First-principles data

optB88-vdW//rev-vdW-DF2 run on reaction MoO2(acac)2* → MoO2(CH3C(O)CC(CH3)O)(acac)* + H* on Mo(110) precovered with 9.1 O per nm², 1.75 nm² cell, acac: acetylacetonate (remark: the same calculation in rev-vdW-DF2 missed its lab check on clean surfaces' barriers; the barrier may be too high, as the path starts above the reactants' lowest state) finished: activation barrier from the adsorbed reactant = 1.31 eV, energy of the transition state relative to the gas-phase reactant = -3.74 eV, energy of the transition state less that on the clean surface, both relative to the gas = 1.53 eV
HSE06 on r²SCAN geometries run on amorphous oxide of In and Ga in the atomic ratio 2:1, In atom (bonded to 5 O; to 6 O without the defect; 2.43 Å from the defect) at an O vacancy (charge +2; the missing O was bonded to 4 In; nearest metals In at 2.3 Å, In at 2.4 Å, In at 2.5 Å, In at 2.8 Å and In at 3.0 Å) (remark: such values missed their lab check, which had only other elements; a learned potential made the glass) finished: quadrupole coupling C_Q of ¹¹⁵In = -230 MHz
r2SCAN meta-GGA run on In-Ga-Zn oxide (amorphous, 3:1:2 metal atomic ratio), In atom (bonded to 6 O; 2.73 Å from the defect) at interstitial H (charge +1; as a hydroxyl; nearest metals In at 2.5 Å, Ga at 2.5 Å, In at 2.6 Å, In at 2.7 Å and Zn at 2.8 Å) (remark: such values missed their lab check, which had only other elements; a learned potential made the glass) finished: quadrupole coupling C_Q of ¹¹⁵In = 171 MHz, field-gradient asymmetry η = 0.56
r²SCAN molecular dynamics run on rearranged form of bare monoclinic HfO2(001), then modified (O replaced by 2 F: 8.5 per nm²), recoil ejection of F from the surface, kick along the outward normal to the F atom, which has 3 F-Hf bonds to the surface and lies 2.54 Å below the highest atom, 1.06 nm² cell at 0 K, one trajectory after a recoil of 16.88 eV finished: magnetic moment within the F's atomic spheres (at 45.11 fs) = 0.36 μB, magnetic moment within the F's atomic spheres (at 58.26 fs) = 0.41 μB, magnetic moment within the F's atomic spheres (at 72.76 fs) = 0.43 μB, magnetic moment within the F's atomic spheres (at 88.09 fs) = 0.49 μB